DFT results

DFT (r2SCAN) gives a neutral Zr monovacancy in GaPdRuZr (space group I$\bar{4}$m2) (32-atom supercell, referenced to the pure elements) a ΔE$_{f}$ of 3.36 eV.
DFT (PBEsol) predicts that B substituting for C (next to 4 Si) in WSi2C3 (space group P3m1) (1 in 12) has a near-Fermi-level density of states (DOS, window half-width ≈ 0.4 eV) of 0.301 states/eV per atom.
r²SCAN+SOC predicts that a neutral Al-on-Ge antisite in AlTa$_{6}$Ge (space group Pm$\bar{3}$) (32 atoms per supercell) has a near-Fermi-level density of states (DOS, window half-width ≈ 0.4 eV) of 1.047 states/eV per atom.
HISS predicts that a neutral Sn vacancy in Sr2SnGe2 (space group P4/mbm) (30-atom cell) has a near-Fermi-level density of states (DOS, window half-width ≈ 0.4 eV) of 0.398 states/eV per atom.